According to r2SCAN+U, trigonal Mn<sub>2</sub>CaF<sub>6</sub> (P-3m1) has a heat of formation of -3.36 eV per atom.

At the DFT (r2SCAN) level, SrBS3 (P-1) (no spin) shows a ρ<sub>calc</sub> of 2.84 g/cm3 and a cohesive energy of the solid of 4.57 eV per atom.

At the DFT (r2SCAN) level, monoclinic Ni<sub>2</sub>Cu<sub>3</sub>LiGe<sub>2</sub>S<sub>8</sub> (P2) shows a net spin moment of 0.00 μB per atom.

According to r2SCAN+D4, rhombohedral S<sub>6</sub>O<sub>18</sub> (R-3) has a ρ<sub>calc</sub> of 2.30 g/cm3 and a decomposition energy ΔE<sub>d</sub> (compound minus competing phases) of 23 meV per atom. Experiment gives S6O18 (gamma, Pna21) a density of 2290 kg/m³ (263 K).

At the DFT (r2SCAN) level, monoclinic WZrNiN<sub>4</sub> (P2/c) shows a heat of formation of -0.69 eV per atom.

At the hybrid DFT (HSE06) level, MgTe2I6 (Fddd) shows a calculated bandgap of 1.09 eV.

According to r2SCAN+rVV10, tetragonal ordered ZnTe<sub>0.5</sub>S<sub>0.5</sub> (P-4m2) has a heat of formation of -0.69 eV per atom.

According to DFT (r2SCAN), InTaO2 (P21/c) has a volume per atom of 16.6 Å³/atom.